DFT results

regular Si-Si bond with added 2 F near the interface of SiO2 on relaxed Si0.5Ge0.5(001), 0.7 Å into the Si0.5Ge0.5 from interface 2; r²SCAN (remark: one site in one model; shallow levels aren't counted); stable charge across the gap of Si0.5Ge0.5 0.00 e